First-principles data

| Formula | Space group | Case | Functional | Remark | Result |
|---|---|---|---|---|---|
| low-density a-InGaZnO4 (ρ = 5.24 g/cm³) | - | O atom (neighbours Ga at 1.86 Å (which has 4 O), Ga at 2.02 Å (5 O), In at 2.24 Å (6 O), In at 2.37 Å (5 O); 3.37 Å from the defect) at an O vacancy (charge 0; the missing O was bonded to 2 Ga and 1 Zn; nearest metals Zn at 1.5 Å, Ga at 1.5 Å, Ga at 2.6 Å, In at 3.3 Å and In at 3.8 Å) | LAK ΔSCF on r2SCAN geometries | not checked against measurements; a learned potential made the glass; includes a lasting rearrangement of the glass | ΔBE(O 1s) relative to the O mean in the defect-free film -0.12 eV |
| Ta_Mo defect in freestanding single-layer 2H-MoS2 at +4% biaxial strain | - | - | r2SCAN+rVV10 | a lower bound, as the guest's own compounds aren't counted; not checked against measurements | neutral dopant formation energy in Mo-rich conditions with bcc Ta as the dopant reference -1.00 eV; neutral dopant formation energy in S-rich conditions with bcc Ta as the dopant reference -3.63 eV |
| hydrogen-passivated silicon (110) surface outside the reaction site | - | reaction NH3(g) → NH2* + H* (dissociative adsorption) at two bonded surface atoms (bare Si and bare Si), 1.25 nm² slab cell | transition-state theory on rev-vdW-DF2//r2SCAN+rVV10 | r2SCAN+rVV10 missed its lab check on barriers | log10 of the rate constant in s⁻¹ from the adsorbed state at 1000 °C 9.7 |
| bare β-Si3N4(0001) | - | Cl atom (bonded to H, and to Si of the surface) of intact adsorbed HCl, coverage 0.67 per nm² | r2SCAN+rVV10 | the surface is metastable, as it has a lower form; at best metastable, as a reacted form is lower | r(Cl-H) 1.30 angstrom; Cl–Si(surf) bond length 2.35 angstrom; vertical offset Δz from the highest non-H atom of the pre-adsorption surface 1.6 angstrom |
| tetragonal (P42/nmc) phase of Hf0.5Zr0.5O2 doped with Sr on 3.12% of cation sites, with 1.56% of the O sites vacant for charge compensation | - | in-plane cell vectors of the polar phase's (111) plane scaled by +3% biaxial strain, own orientation of lowest energy, one special quasi-random Zr16Hf15SrO63 cell | r2SCAN+rVV10 | not checked against measurements; the tetragonal cell is distorted, and is tetragonal only on average | minimum pseudocubic lattice parameter 5.128 angstrom; median of the three pseudocubic lattice parameters 5.154 angstrom; longest edge of the pseudocubic cell 5.235 angstrom |
| bare GaN(10-10) | - | C atom (bonded to 2 H, O and C) of intact adsorbed EtOH, coverage 1.01 per nm² | HSE06 ΔSCF on r2SCAN+rVV10 geometries | its lab check passed, but had no case like this; at best metastable, as a reacted form is lower | C 1s core-level binding energy (CLBE, from the surface's pre-adsorption vacuum level, aligned to one measured peak) 291.64 eV |
| O vacancy capturing one H in amorphous In-Ga-O (In:Ga = 2:1) | - | charge state +1, H–In bond lengths 1.91, 2.14 and 2.40 Å, nearest H–O distance 2.41 Å | DFT-r2SCAN | a learned potential made the glass; this method's wavenumbers just missed their lab check | highest H vibrational frequency in the harmonic approximation 1255 1/cm; Bader atomic charge of H -0.47 e |
| Ru(0001) with 1 ML of H in fcc hollow sites | - | HfCl4 adsorbed, lateral cell area: 1.01 nm² | r2SCAN+rVV10 | - | dipole moment change per cell upon adsorption (positive end outward = positive) 0.01 e Å; adsorption-induced change in work function, ΔW -0.01 eV; zero-point energy correction to the adsorption energy 0.01 eV; harmonic adsorption entropy at 250 °C and 1 bar -156 J/(mol K) |
| Si–O bond cleavage in Si(OH)3-OSi(OH)F2 (a cluster model of SiO2) by HF together with H3O⁺ in aqueous solution | - | 3 additional explicit water molecules, 1 M preassociated etchant, associative pathway | B3LYP-D4/C-PCM | this method missed its lab check | Gibbs free energy rise ΔG (25 °C, between the two barrier-defining points of ωB97M-V) 51.4 kJ mol⁻¹ |
| GaZr2 | I4/mcm | r2SCAN-optimized geometry | DFT-HSE06 | - | ρλ along the a axis at constant λ 15.4 ×10⁻¹⁶ Ω m²; resistivity–mean free path product for transport along c, constant-λ approximation 9.07 ×10⁻¹⁶ Ω m²; product of bulk resistivity and electron mean free path ρ0λ (constant λ, conductivity averaged over directions) 12.5 ×10⁻¹⁶ Ω m² |
| m-ZrO2(-111) surface hydroxylated with 4.5 bridge-bonded OH per nm² | - | reaction O-Zr(C5H5)(NMe2)2* → O-Zr(C5H5)(NMeCH2)* + HNMe2 (hydrogen transfer between ligands; following O-H* + ZrCp(NMe2)3 → O-Zr(C5H5)(NMe2)2* + HNMe2; the grafted Zr is bonded to two O of the surface), 1.33 nm² slab cell | r2SCAN+rVV10 | - | net Bader charge of the reacting C atom at the saddle point -0.05 e; net Bader charge of the reacting H atom at the saddle point 0.31 e; net Bader charge of the reacting N atom at the saddle point -1.16 e |
| HfZrO4 | Pc | interstitial H next to interstitial H, polar orthorhombic phase, Hf and Zr in alternate (001) planes, charge -1, spin 1/2, about C1 symmetry, nucleus: H with 1 H at 0.82 Å, 1 Hf at 2.18 Å and 2 Zr at 2.22 to 2.48 Å, part of the defect, 2.63 Å from the atom with the most spin | DFT-HSE06 | this charge is never the stable one | A_iso(¹H) 84.3 MHz; ¹H anisotropic hyperfine constant b (A∥ = a + 2b) 10.0 MHz; ∫(ρ↑ − ρ↓) dV over the atom's Voronoi cell 0.141 electrons; integrated s spin density inside the atomic PAW sphere 0.021 electrons; integrated p spin density inside the atomic PAW sphere 0.006 electrons |